Simulation summary

Compound  Symmetry  System  Functional  Remark  E − E(P-3m1 order, 10% unlike pairs) [meV atom⁻¹]
LuHBrI  P-3m1  P-3m1 order with 25% unlike pairs  PET-OMat-S (machine-learned potential)  doubtful: it includes the strain energy of another functional's geometry  0.460